DFT results

formula	symmetry	case	functional	thermoelectric power at 600 K and a carrier density of 1e+18 cm⁻³ [μV/K]	thermoelectric power at 600 K and a carrier density of 1e+19 cm⁻³ [μV/K]	thermoelectric power at 600 K and a carrier density of 1e+20 cm⁻³ [μV/K]	thermoelectric power at 600 K and a carrier density of 1e+21 cm⁻³ [μV/K]
HfZrO4 (HZO)	P4/nbm	n-type carriers	r²SCAN + SOC	-570	-372	-186	-57